Computed values

| compound | system | theory | remark | shortest distance from the molecule's Mo to an inhibitor's C [Å] | height of the precursor's Mo above the undisturbed layer's top heavy atom [Å] | net Bader charge of the adsorbed molecule [e] |
|---|---|---|---|---|---|---|
| non-crystalline SiO<sub>2</sub> with 4.1 surface OH groups per square nanometer | MoCl5 adsorbed on a full inhibitor layer of phenol (bound by phenol + OH* → C6H5O* + H2O; 4.1 per nm²), less one molecule per cell,, 1.45 nm² of surface per supercell | r²SCAN+rVV10 | one patch of a glass that a learned potential made; the slab has a lower form | 3.15 | -0.2 | -0.15 |